With DFT (LDA), we obtain for a (110)-oriented surface of L21-TiNi2Al (4.2 Å thick film) a density of states within about 0.2 eV of the Fermi level of 1.184 states/eV per atom.
With DFT (LDA), we obtain for a (001)-oriented surface of TiNbCu2 [No. 10] (8.8 Å thick film) a density of states within about 0.2 eV of the Fermi level of 1.165 states/eV per atom.